DFT results

crystal	symmetry	case	functional	remark	theoretical width of the largest electronic gap close to E$_{F}$ [eV]	theoretical gap between the highest occupied and lowest unoccupied levels [eV]	expt.
stibnite (Sb$_{2}$S$_{3}$)	-	$\mathrm{Pd_{Sb}}$ (3-fold site), 1 in 16	DFT (PBEsol)	doubtful: the moment doesn't fit the electron count, so bands are partly filled on this k-mesh	0.727	0.000	undoped Sb2S3 (stibnite, Pnma): band gap 1.72 eV
Sr$_{2}$GeO$_{4}$	Ama2, No. 40	$\mathrm{Ba_{Sr}}$ (15-fold site), 1 in 8	GW (G0W0@r2SCAN)	-	5.359	5.359	-